{"compound": "ThAl3", "space_group": "P6_3/mmc", "method": "r²SCAN", "real part of the relative permittivity at 633 nm": -6.8, "imaginary relative permittivity (2nk) at 633 nm": 32}